DFT results

At the r2SCAN level, CaRhAl4Si2 (P4/mmm) shows an ω_max(Γ) without LO-TO splitting of 452 cm⁻¹, a lowest optical phonon frequency of 104 cm⁻¹ and a ν(Ca) for oscillation in unison with its own images of 150.8 cm⁻¹. At the r²SCAN+rVV10 level, K3TiSe3 (P21/c) shows a bulk modulus of 23 GPa.